Relaxed structures from a DFT study of interstitial O at the metastable form of the coincidence interface of Al-terminated θ-CuAl2(001) with N-terminated WC-type TaN(0001)

They can include metastable forms and reference structures, such as a clean host or a free molecule. Learned potentials proposed many of the starting structures, and made any amorphous part.

A slab (Al70Cu35N60Ta45), relaxed in r2SCAN with the first 48 atoms held:
210
Lattice="6.0007 6.0007 0 -12.0015 6.0007 0 0 0 35.68" pbc="T T F"
Ta 0.406 1.334 13.439
Ta 2.379 3.336 13.401
Ta -6.038 5.78 13.444
Ta -8.828 6.54 13.379
Ta -4.007 7.711 13.428
Ta -4.772 10.523 13.443
Ta -2.414 2.139 13.466
Ta -5.202 2.934 13.484
Ta -0.398 4.147 13.478
Ta -3.206 4.921 13.535
Ta 4.409 5.306 13.467
Ta 1.585 6.112 13.48
Ta -1.187 6.921 13.515
Ta -6.847 8.548 13.485
Ta -2.041 9.744 13.464
N 0.813 2.938 14.83
N -1.954 3.702 14.824
N -4.922 4.561 14.791
N -7.68 5.395 14.809
N 0.007 5.747 14.82
N -10.389 6.131 14.807
N -2.795 6.582 14.825
N -5.625 7.399 14.766
N 2.019 7.687 14.844
N -8.499 8.133 14.788
N -3.623 9.255 14.849
N -1.195 0.928 14.883
N 2.797 4.888 14.87
N -6.329 10.164 14.871
N -0.79 8.56 15.039
Al -6.528 4.344 15.823
Al -5.279 8.895 15.844
Al -0.747 2.615 15.869
Al 3.145 6.457 15.865
Al -8.827 6.557 15.943
Al -2.45 8.074 15.897
Al -5.905 11.74 15.856
Al 2.391 3.307 15.981
Cu -4.434 6.116 15.994
Al 0.831 8.003 16.276
Cu -2.296 4.646 16.617
Al 0.194 5.395 16.667
Al -6.345 6.666 17.546
Al -4.558 4.31 17.619
Cu -1.106 0.701 17.705
Cu -2.805 2.608 17.842
Cu -3.472 9.281 17.811
Cu -8.476 8.254 17.87
N -1.286 1.008 6.515
N 0.716 3.008 6.51
N -2.082 3.806 6.535
N -4.876 4.603 6.535
N 2.718 5.011 6.513
N -7.678 5.402 6.508
N -0.08 5.806 6.534
N -10.485 6.207 6.499
N -2.877 6.602 6.536
N -5.68 7.405 6.512
N 1.92 7.806 6.534
N -8.483 8.209 6.498
N -0.877 8.601 6.533
N -3.679 9.405 6.512
N -6.485 10.209 6.506
Ta 0.368 1.355 7.565
Ta -2.43 2.154 7.592
Ta -5.227 2.952 7.6
Ta 2.369 3.357 7.561
Ta -0.429 4.154 7.589
Ta -3.226 4.952 7.605
Ta 4.369 5.357 7.573
Ta -6.029 5.753 7.578
Ta 1.571 6.155 7.591
Ta -8.831 6.555 7.553
Ta -1.227 6.951 7.603
Ta -4.029 7.754 7.578
Ta -6.831 8.556 7.566
Ta -2.028 9.753 7.578
Ta -4.832 10.555 7.564
N -1.212 0.933 9.141
N 0.786 2.935 9.135
N 2.791 4.938 9.14
N -7.603 5.324 9.136
N -10.412 6.129 9.124
N -5.606 7.33 9.14
N -8.407 8.135 9.124
N -3.603 9.326 9.14
N -6.409 10.132 9.134
N -2.01 3.733 9.162
N -4.803 4.528 9.163
N -0.008 5.734 9.161
N -2.801 6.525 9.165
N 1.991 7.733 9.161
N -0.803 8.526 9.162
Ta 0.388 1.331 10.541
Ta 2.391 3.334 10.535
Ta -8.81 6.53 10.525
Ta -6.809 8.534 10.547
Ta -4.809 10.529 10.542
Ta -2.409 2.132 10.571
Ta -5.208 2.931 10.581
Ta -0.411 4.133 10.568
Ta -3.208 4.929 10.588
Ta 4.394 5.333 10.554
Ta -6.007 5.731 10.555
Ta 1.593 6.134 10.569
Ta -1.205 6.93 10.585
Ta -4.005 7.725 10.554
Ta -2.004 9.727 10.557
N -1.21 0.93 11.994
N 0.785 2.931 11.978
N -2.016 3.737 12.025
N -4.814 4.538 12.027
N 2.799 4.939 11.992
N -7.615 5.332 11.98
N -0.01 5.74 12.019
N -10.423 6.135 11.968
N -2.799 6.519 12.026
N -5.626 7.349 11.982
N 1.987 7.739 12.019
N -8.414 8.142 11.964
N -0.809 8.538 12.023
N -3.607 9.33 11.986
N -6.409 10.135 11.997
Cu 1.281 1.339 17.73
Cu 2.138 6.442 18.114
Cu -0.425 3.432 18.169
Cu -6.981 3.926 18.197
Cu -3.801 6.719 18.231
Cu -6.103 9.157 18.194
Al -8.841 5.574 18.485
Al 3.832 4.666 18.911
Al -2.368 4.78 19.233
Al -1.702 7.693 19.174
Al -5.551 11.503 19.334
Al 1.679 3.021 19.625
Al 0.267 5.695 19.569
Al -1.584 1.5 19.823
Al -4.378 2.521 19.758
Al -5.578 5.487 19.798
Al -7.321 7.487 19.889
Al -4.403 8.615 19.908
Cu -9.62 6.686 20.505
Cu -6.523 3.362 20.63
Cu -0.596 3.607 20.639
Cu 2.402 6.342 20.71
Cu -3.507 6.456 20.723
Cu -6.522 9.605 20.685
Al -7.63 5.457 21.689
Al 0.358 1.477 21.807
Al 4.434 5.505 21.918
Al -2.568 8.535 21.913
Al -4.498 10.518 21.887
Al -2.684 2.47 22.03
Al -4.453 4.382 21.958
Al 1.398 4.482 22.038
Al -1.521 5.573 21.956
Al -5.641 7.389 22.031
Al 0.424 7.409 22.026
Al -8.684 8.635 21.978
Cu -6.554 3.503 23.06
Cu -0.643 3.524 23.055
Cu -9.597 6.518 23.076
Cu -3.555 6.517 23.142
Cu -6.582 9.479 23.138
Cu 2.421 6.381 23.319
Al -8.576 4.493 24.033
Al 1.334 2.5 24.147
Al -5.726 11.608 24.055
Al -5.567 5.487 24.165
Al -7.517 7.386 24.163
Al -1.584 1.573 24.259
Al -2.653 4.439 24.285
Al -1.576 7.536 24.288
Al -4.556 8.611 24.284
Al -4.587 2.529 24.359
Al 0.265 5.53 24.39
Al 3.468 4.188 24.479
Cu -0.581 3.504 25.582
Cu -6.632 3.661 25.556
Cu -3.705 6.589 25.619
Al 2.535 6.315 25.831
Al -9.52 6.407 25.824
Cu 0.088 1.095 26.045
Cu -2.758 2.594 26.413
Al -3.085 9.708 26.459
Al -6.241 6.179 26.615
Al -6.304 10.743 26.593
Cu -1.635 7.694 26.745
Al -7.747 8.399 26.66
Al 1.531 2.963 26.821
Al -1.864 5.242 26.776
Cu 0.807 7.926 26.774
Cu -5.228 8.514 26.756
Al -4.402 4.342 26.869
Cu 0.608 5.247 27.031
Cu 3.227 4.554 27.406
Cu 4.464 6.639 27.965
Al -6.782 3.549 28.147
Al -3.616 7.112 28.118
Al -0.947 3.047 28.195
Al -8.444 5.796 28.315
Al -11.109 6.702 28.463
Al 2.119 6.7 28.492
Al -0.599 6.721 28.826
Al -4.502 9.925 28.78
Al -6.309 7.712 29.013
Al -8.992 8.471 29.089
Al -7.093 10.477 29.253
Al -5.211 5.292 29.385
Al -2.535 4.911 29.46

A slab (Al70Cu35N60Ta45), relaxed in r2SCAN with the first 48 atoms held:
210
Lattice="6.0007 6.0007 0 -12.0015 6.0007 0 0 0 35.68" pbc="T T F"
Ta 0.406 1.334 13.439
Ta 2.379 3.336 13.401
Ta -6.038 5.78 13.444
Ta -8.828 6.54 13.379
Ta -4.007 7.711 13.428
Ta -4.772 10.523 13.443
Ta -2.414 2.139 13.466
Ta -5.202 2.934 13.484
Ta -0.398 4.147 13.478
Ta -3.206 4.921 13.535
Ta 4.409 5.306 13.467
Ta 1.585 6.112 13.48
Ta -1.187 6.921 13.515
Ta -6.847 8.548 13.485
Ta -2.041 9.744 13.464
N 0.813 2.938 14.83
N -1.954 3.702 14.824
N -4.922 4.561 14.791
N -7.68 5.395 14.809
N 0.007 5.747 14.82
N -10.389 6.131 14.807
N -2.795 6.582 14.825
N -5.625 7.399 14.766
N 2.019 7.687 14.844
N -8.499 8.133 14.788
N -3.623 9.255 14.849
N -1.195 0.928 14.883
N 2.797 4.888 14.87
N -6.329 10.164 14.871
N -0.79 8.56 15.039
Al -6.528 4.344 15.823
Al -5.279 8.895 15.844
Al -0.747 2.615 15.869
Al 3.145 6.457 15.865
Al -8.827 6.557 15.943
Al -2.45 8.074 15.897
Al -5.905 11.74 15.856
Al 2.391 3.307 15.981
Cu -4.434 6.116 15.994
Al 0.831 8.003 16.276
Cu -2.296 4.646 16.617
Al 0.194 5.395 16.667
Al -6.345 6.666 17.546
Al -4.558 4.31 17.619
Cu -1.106 0.701 17.705
Cu -2.805 2.608 17.842
Cu -3.472 9.281 17.811
Cu -8.476 8.254 17.87
N -1.285 1.008 6.515
N 0.716 3.008 6.51
N -2.082 3.806 6.535
N -4.877 4.603 6.535
N 2.718 5.011 6.513
N -7.678 5.402 6.508
N -0.08 5.806 6.534
N -10.485 6.207 6.499
N -2.877 6.602 6.536
N -5.68 7.405 6.512
N 1.92 7.806 6.533
N -8.483 8.209 6.498
N -0.877 8.601 6.533
N -3.679 9.405 6.512
N -6.485 10.209 6.506
Ta 0.368 1.355 7.565
Ta -2.43 2.154 7.592
Ta -5.227 2.952 7.6
Ta 2.369 3.357 7.561
Ta -0.429 4.154 7.589
Ta -3.226 4.952 7.605
Ta 4.369 5.357 7.573
Ta -6.029 5.753 7.578
Ta 1.571 6.155 7.591
Ta -8.831 6.556 7.553
Ta -1.227 6.951 7.603
Ta -4.029 7.754 7.578
Ta -6.831 8.556 7.566
Ta -2.028 9.753 7.578
Ta -4.832 10.555 7.564
N -1.212 0.933 9.141
N 0.786 2.935 9.135
N 2.791 4.938 9.14
N -7.603 5.324 9.136
N -10.412 6.129 9.124
N -5.606 7.33 9.14
N -8.407 8.135 9.124
N -3.603 9.326 9.14
N -6.409 10.132 9.134
N -2.01 3.733 9.162
N -4.803 4.528 9.163
N -0.008 5.734 9.161
N -2.801 6.525 9.165
N 1.991 7.733 9.161
N -0.803 8.526 9.162
Ta 0.388 1.331 10.542
Ta 2.391 3.334 10.535
Ta -8.81 6.53 10.525
Ta -6.809 8.534 10.547
Ta -4.809 10.529 10.542
Ta -2.409 2.132 10.571
Ta -5.208 2.931 10.581
Ta -0.411 4.133 10.568
Ta -3.208 4.929 10.588
Ta 4.394 5.333 10.554
Ta -6.007 5.731 10.555
Ta 1.593 6.134 10.569
Ta -1.205 6.93 10.585
Ta -4.005 7.725 10.554
Ta -2.004 9.727 10.557
N -1.21 0.93 11.994
N 0.785 2.931 11.978
N -2.016 3.737 12.025
N -4.814 4.538 12.026
N 2.799 4.939 11.992
N -7.615 5.333 11.98
N -0.01 5.74 12.019
N -10.423 6.135 11.968
N -2.799 6.518 12.026
N -5.626 7.349 11.982
N 1.987 7.739 12.019
N -8.415 8.142 11.964
N -0.809 8.538 12.023
N -3.607 9.33 11.986
N -6.409 10.135 11.997
Cu 1.283 1.341 17.728
Cu 2.141 6.438 18.116
Cu -0.425 3.433 18.17
Cu -6.979 3.901 18.194
Cu -3.807 6.711 18.233
Cu -6.105 9.15 18.19
Al -8.818 5.57 18.484
Al 3.838 4.664 18.915
Al -2.37 4.78 19.237
Al -1.716 7.679 19.187
Al -5.534 11.485 19.302
Al 1.68 3.024 19.625
Al 0.26 5.691 19.568
Al -1.588 1.504 19.825
Al -4.393 2.524 19.755
Al -5.596 5.47 19.799
Al -7.322 7.491 19.889
Al -4.421 8.582 19.903
Cu -9.623 6.685 20.49
Cu -6.543 3.35 20.637
Cu -0.599 3.609 20.645
Cu 2.387 6.343 20.703
Cu -3.535 6.432 20.739
Cu -6.522 9.609 20.68
Al -7.628 5.457 21.704
Al 0.374 1.5 21.802
Al -4.488 10.517 21.846
Al 4.416 5.514 21.904
Al -2.583 8.497 21.905
Al -2.7 2.486 22.027
Al -4.502 4.374 21.98
Al -1.553 5.559 21.967
Al -5.673 7.389 22.041
Al 0.391 7.402 22.027
Al -8.682 8.628 21.981
Al 1.398 4.473 22.055
Cu -6.599 3.482 23.074
Cu -0.648 3.513 23.07
Cu -9.568 6.514 23.067
Cu -6.599 9.501 23.137
Cu -3.609 6.499 23.168
Cu 2.388 6.407 23.294
Al -8.638 4.447 24.015
Al -5.711 11.646 23.954
Al 1.357 2.492 24.185
Al -5.639 5.477 24.185
Al -7.538 7.459 24.235
Al -1.601 1.554 24.253
Al -2.683 4.412 24.273
Al -1.639 7.517 24.299
Al -4.648 8.576 24.324
Al -4.658 2.522 24.387
Al 3.42 4.251 24.431
Al 0.226 5.521 24.393
Cu -0.553 3.466 25.598
Cu -6.717 3.634 25.588
Cu -3.762 6.574 25.661
Al -9.511 6.365 25.815
Al 2.42 6.385 25.803
Cu 0.127 1.043 25.959
Cu -2.787 2.647 26.351
Al -3.2 9.639 26.414
Al -6.308 10.638 26.359
Al -6.455 6.127 26.597
Al -1.905 5.193 26.741
Cu -1.691 7.634 26.747
Al -4.514 4.377 26.837
Cu -5.33 8.401 26.801
Cu 0.775 7.968 26.851
Al -7.876 8.35 26.879
Al 1.495 2.83 27.069
Cu 3.193 4.533 27.128
Cu 0.567 5.19 27.066
Cu 4.366 6.595 27.705
Al -0.963 2.942 28.188
Al -3.625 7.101 28.22
Al -1.114 9.469 28.223
Al -8.56 5.872 28.372
Al -11.248 6.514 28.375
Al 2.097 6.425 28.551
Al -0.673 6.626 28.846
Al -4.408 9.829 28.811
Al -7.079 10.417 28.964
Al -6.378 7.809 29.108
Al -4.699 2.822 29.263
Al -2.764 4.721 29.294
Al -5.514 5.352 29.265
